First-principles data

* S9 Sb2 Si3 (space group P6_3/m): r2SCAN+D3(BJ) effective mass of electrons 0.78 mₑ
* Ga2Al4P3As3 (space group Pm): mBJ effective mass of electrons 0.40 mₑ